| crystal | system | functional | remark | result |
|---|---|---|---|---|
| hydroxylated m-ZrO2(-111) with 4.5 bridging OH/nm² | reaction [C5H7O2]* + Ru(EtCp)2 → EtCp* + [C5H7O2]Ru(EtCp)* (Ru(EtCp)2 = bis(ethylcyclopentadienyl)ruthenium) at a full inhibitor layer of acetylacetone (enol) (bound by Hacac + OH* → C5H7O2* + H2O; 3.0 per nm²), at a gas pressure of 10 Pa, in a 1.33 nm² simulation cell | transition-state theory on optB88-vdW//r2SCAN+rVV10 | not checked against measurements; from a constrained structure, not a true saddle; the final products' energy is unknown; with estimated vibrations | log10 of the net rate per site in s⁻¹ at 150 °C, ignoring competing reactions -62.9; log10 of the net rate per site in s⁻¹ at 250 °C, ignoring competing reactions -51.2; log10 of the net rate per site in s⁻¹ at 350 °C, ignoring competing reactions -43.3 |
| a-HfO2 with a surface OH coverage of 6.7 per nm² | reaction O-H* + PH3 → O-PH2* + H2, at a gas pressure of 10 Pa, in a 1.19 nm² simulation cell | transition-state theory on r2SCAN+rVV10 | this method missed its lab check on sticking probabilities; a lower path may exist; one patch of a glass that a learned potential made; with estimated vibrations | log10 of the net rate per site in s⁻¹ at 150 °C, ignoring competing reactions -21.4; log10 of the net rate per site in s⁻¹ at 250 °C, ignoring competing reactions -17.1; log10 of the net rate per site in s⁻¹ at 350 °C, ignoring competing reactions -14.2; log10 of the net rate per site in s⁻¹ at 450 °C, ignoring competing reactions -12.0 |
| pristine W(110) | reaction Hf(NEtMe)4 → Hf(NEtMe)3* + NEtMe* (Hf(NEtMe)4 = tetrakis(ethylmethylamido)hafnium) at a full inhibitor layer of butylphosphonic acid (bound by BuPO3H2 → PC4H10O3* + ½ H2; 5.4 per nm²), at a gas pressure of 10 Pa, in a 1.48 nm² simulation cell | transition-state theory on rev-vdW-DF2//r2SCAN+rVV10 | not checked against measurements; a surface atom is drawn up, over an unknown barrier; from a constrained structure, not a true saddle; its electronic state is in doubt; the final products' energy is unknown; the inhibitors move aside, over an unknown barrier; the top may be a constrained point on the way into the layer; with estimated vibrations | log10 of the net rate per site in s⁻¹ at 150 °C, ignoring competing reactions -111.7; log10 of the net rate per site in s⁻¹ at 250 °C, ignoring competing reactions -91.8; log10 of the net rate per site in s⁻¹ at 350 °C, ignoring competing reactions -78.2 |
| bare Cu(111) | reaction MoO2Cl2 → MoO2Cl* + Cl* at a full inhibitor layer of 3-hexyne (bound by hexyne → C6H9* + ½ H2; 2.7 per nm²), less one molecule per cell,, 1.48 nm² cell, gas at 10 Pa | transition-state theory on rev-vdW-DF2//r2SCAN+rVV10 | not checked against measurements; from a constrained structure, not a true saddle; the inhibitors move aside, over an unknown barrier; the product can fall back, so it assumes a further step that takes 1 s; with estimated vibrations | log10 of the net rate per site in s⁻¹ at 250 °C, ignoring competing reactions 1.2; log10 of the net rate per site in s⁻¹ at 400 °C, ignoring competing reactions -1.9; log10 of the net rate per site in s⁻¹ at 550 °C, ignoring competing reactions -3.8 |
| Co(0001), with a full layer of H in fcc hollows | reaction BuSH → SBu* + H* (by S-H scission; BuSH = butanethiol), 0.84 nm² cell, gas at 10 Pa | transition-state theory on r2SCAN+rVV10 | this method missed its lab check on sticking probabilities; assumes that the H is carried off | log10 of the net rate per site in s⁻¹ at 150 °C, ignoring competing reactions -3.9; log10 of the net rate per site in s⁻¹ at 250 °C, ignoring competing reactions -3.3; log10 of the net rate per site in s⁻¹ at 350 °C, ignoring competing reactions -2.9; log10 of the net rate per site in s⁻¹ at 450 °C, ignoring competing reactions -2.6 |
| pristine Mo(110) | reaction SiH3(NiPr2) → SiH2(NiPr2)* + H* (SiH3(NiPr2) = (diisopropylamino)silane) at a full inhibitor layer of aniline (bound by aniline → C6H6N* + ½ H2; 2.6 per nm²), less one molecule per cell,, at a gas pressure of 10 Pa, in a 1.54 nm² simulation cell | transition-state theory on optB88-vdW//r2SCAN+rVV10 | not checked against measurements; from a constrained structure, not a true saddle; other bonds change too; the true top may be higher; with estimated vibrations | log10 of the net rate per site in s⁻¹ at 150 °C, ignoring competing reactions 4.3; log10 of the net rate per site in s⁻¹ at 250 °C, ignoring competing reactions 4.3; log10 of the net rate per site in s⁻¹ at 350 °C, ignoring competing reactions 4.3 |
| a-TiO2 with a surface OH coverage of 4.1 per nm² | reaction [C2H3O2]* + TiCl4 → Cl* + [C2H3O2]TiCl3* at a full inhibitor layer of acetic acid (bound by AcOH + OH* → C2H3O2* + H2O; 4.1 per nm²), less one molecule per cell,, at a gas pressure of 10 Pa, in a 1.46 nm² simulation cell | transition-state theory on ωB97M-V//r2SCAN+rVV10 | not checked against measurements; one patch of a glass that a learned potential made; the product can fall back, so it assumes a further step that takes 1 s; with estimated vibrations | log10 of the net rate per site in s⁻¹ at 150 °C, ignoring competing reactions -5.3; log10 of the net rate per site in s⁻¹ at 250 °C, ignoring competing reactions -6.6; log10 of the net rate per site in s⁻¹ at 350 °C, ignoring competing reactions -7.7 |
| pristine Ru(0001) | reaction Hf(NEtMe)4 → C12H31HfN4* + H* (by C-H scission; Hf(NEtMe)4 = tetrakis(ethylmethylamido)hafnium) at a full inhibitor layer of trimethoxy(propyl)silane (bound by Si(nPr)(OMe)3 → SiC6H15O3* + ½ H2; 1.9 per nm²), less one molecule per cell,, at a gas pressure of 10 Pa, in a 1.57 nm² simulation cell | transition-state theory on rev-vdW-DF2//r2SCAN+rVV10 | not checked against measurements; assumes that the H is carried off; with estimated vibrations | log10 of the net rate per site in s⁻¹ at 150 °C, ignoring competing reactions 1.6; log10 of the net rate per site in s⁻¹ at 250 °C, ignoring competing reactions 0.3; log10 of the net rate per site in s⁻¹ at 350 °C, ignoring competing reactions -0.8 |
| AlN(0001), with NH2 on three in four of the top Al atoms and NH3 on the rest | reaction N-H* + Hf(MeCp)2Me(OMe) → N-Hf(MeCp)2(OMe)* + CH4 (Hf(MeCp)2Me(OMe) = methoxo(methyl)bis(methylcyclopentadienyl)hafnium), 1.00 nm² cell, gas at 10 Pa | transition-state theory on optB88-vdW//r2SCAN+rVV10 | r2SCAN+rVV10 missed its lab check on sticking probabilities; an approximate top, which may be no true saddle; the polar slab has an unscreened field; the saddle may be that of another motion | log10 of the net rate per site in s⁻¹ at 150 °C, ignoring competing reactions -15.9; log10 of the net rate per site in s⁻¹ at 250 °C, ignoring competing reactions -13.5; log10 of the net rate per site in s⁻¹ at 350 °C, ignoring competing reactions -11.7; log10 of the net rate per site in s⁻¹ at 450 °C, ignoring competing reactions -10.5 |
| a-Al2O3 with a surface OH coverage of 7.2 per nm² | reaction O-H* + HfCp(OMe)3 → O-Hf(OMe)3* + CpH (HfCp(OMe)3 = (cyclopentadienyl)trimethoxohafnium), at a gas pressure of 10 Pa, in a 1.11 nm² simulation cell | transition-state theory on rev-vdW-DF2//r2SCAN+rVV10 | this method missed its lab check on sticking probabilities; a higher saddle may lie on the way; a lower path may exist; crowded by its periodic images; one patch of a glass that a learned potential made; other bonds change too; the slab has a lower form; with estimated vibrations | log10 of the net rate per site in s⁻¹ at 150 °C, ignoring competing reactions 0.2; log10 of the net rate per site in s⁻¹ at 250 °C, ignoring competing reactions -0.9; log10 of the net rate per site in s⁻¹ at 350 °C, ignoring competing reactions -1.7; log10 of the net rate per site in s⁻¹ at 450 °C, ignoring competing reactions -2.2 |
| SiOCH model surface of methylated a-SiO2 (2.8 Si-CH3/nm², 1.4 OH/nm²) | reaction O-H* + SiH3(NSi2H6) → O-SiH2(NSi2H6)* + H2, at a gas pressure of 10 Pa, in a 1.45 nm² simulation cell | transition-state theory on optB88-vdW//r2SCAN+rVV10 | r2SCAN+rVV10 missed its lab check on sticking probabilities; one patch of a glass that a learned potential made; the slab may have a lower form; with estimated vibrations | log10 of the net rate per site in s⁻¹ at 150 °C, ignoring competing reactions -9.4; log10 of the net rate per site in s⁻¹ at 250 °C, ignoring competing reactions -7.9; log10 of the net rate per site in s⁻¹ at 350 °C, ignoring competing reactions -6.8; log10 of the net rate per site in s⁻¹ at 450 °C, ignoring competing reactions -6.0 |
| Cu2O(100) with 5.6 bridging OH/nm² (model of native copper oxide) | reaction O-[C3H9Si]* + HfCl4 → O-HfCl3* + [C3H9Si]Cl at a full inhibitor layer of (dimethylamino)trimethylsilane (bound by SiMe3(NMe2) + H* → SiC3H9* + C2H7N; 2.8 per nm²), less one molecule per cell,, at a gas pressure of 10 Pa, in a 1.43 nm² simulation cell | transition-state theory on rev-vdW-DF2//r2SCAN+rVV10 | not checked against measurements; with estimated vibrations | log10 of the net rate per site in s⁻¹ at 150 °C, ignoring competing reactions -12.7; log10 of the net rate per site in s⁻¹ at 250 °C, ignoring competing reactions -8.9; log10 of the net rate per site in s⁻¹ at 350 °C, ignoring competing reactions -7.6 |
| a-Si3N4 with 4.3 NH2/nm² and 4.3 NH/nm² | reaction [C2H3O2]* + Mo(C6H6)2 → [C2H3O2]Mo(C6H6)* + C6H6 at a full inhibitor layer of acetic acid (bound by AcOH + NH2* → C2H3O2* + NH3; 4.3 per nm²), at a gas pressure of 10 Pa, in a 1.16 nm² simulation cell | transition-state theory on HSE06-D3(BJ)//r2SCAN+rVV10 | not checked against measurements; a structure isn't fully relaxed; from a constrained structure, not a true saddle; its edge-sharing tetrahedra may be unusually reactive; one patch of a glass that a learned potential made; the product can fall back, so it assumes a further step that takes 1 s; the slab has a lower form; the true top may be higher; with estimated vibrations | log10 of the net rate per site in s⁻¹ at 150 °C, ignoring competing reactions -15.1; log10 of the net rate per site in s⁻¹ at 250 °C, ignoring competing reactions -12.3; log10 of the net rate per site in s⁻¹ at 350 °C, ignoring competing reactions -9.9 |
| Mo native oxide, modeled as a-MoO3 with 4.1 OH/nm² | reaction O-H* + Ru(dmpd)2 → O-Ru(dmpd)* + Hdmpd (Ru(dmpd)2 = bis(2,4-dimethylpentadienyl)ruthenium), at a gas pressure of 10 Pa, in a 1.46 nm² simulation cell | transition-state theory on rev-vdW-DF2//r2SCAN+rVV10 | this method missed its lab check on sticking probabilities; a structure isn't fully relaxed; an upper limit; from a constrained structure, not a true saddle; includes a surface proton's move; its electronic state is in doubt; one patch of a glass that a learned potential made; with estimated vibrations | log10 of the net rate per site in s⁻¹ at 150 °C, ignoring competing reactions -6.3; log10 of the net rate per site in s⁻¹ at 250 °C, ignoring competing reactions -6.1; log10 of the net rate per site in s⁻¹ at 350 °C, ignoring competing reactions -5.9; log10 of the net rate per site in s⁻¹ at 450 °C, ignoring competing reactions -5.8 |
| amorphous Ta2O5 with 4.7 OH per nm² | reaction O-H* + Ru(EtCp)2 → O-Ru(EtCp)* + EtCpH (Ru(EtCp)2 = bis(ethylcyclopentadienyl)ruthenium) at a full inhibitor layer of butanethiol (bound by BuSH + OH* → C4H9S* + H2O; 3.1 per nm²), less one molecule per cell,, 1.27 nm² cell, gas at 10 Pa | transition-state theory on HSE06-D3(BJ)//r2SCAN+rVV10 | not checked against measurements; no saddle was found; one patch of a glass that a learned potential made; the products lie above the transition state; the slab has a lower form; with estimated vibrations | log10 of the net rate per site in s⁻¹ at 150 °C, ignoring competing reactions -10.1; log10 of the net rate per site in s⁻¹ at 250 °C, ignoring competing reactions -4.9; log10 of the net rate per site in s⁻¹ at 350 °C, ignoring competing reactions -3.2 |
| amorphous WO3 with 4.1 OH per nm² (a model of tungsten's native oxide) | reaction O-H* + Ru(C6H6)(chd) → O-Ru(chd)(C6H6·H)* (Ru(C6H6)(chd) = (benzene)(1,3-cyclohexadiene)ruthenium), 1.46 nm² cell, gas at 10 Pa | transition-state theory on HSE06-D3(BJ)//r2SCAN+rVV10 | r2SCAN+rVV10 missed its lab check on sticking probabilities; a lower path may exist; one patch of a glass that a learned potential made; the product can fall back, so it assumes a further step that takes 1 s; with estimated vibrations | log10 of the net rate per site in s⁻¹ at 150 °C, ignoring competing reactions -6.4; log10 of the net rate per site in s⁻¹ at 250 °C, ignoring competing reactions -8.1; log10 of the net rate per site in s⁻¹ at 350 °C, ignoring competing reactions -9.3; log10 of the net rate per site in s⁻¹ at 450 °C, ignoring competing reactions -10.1 |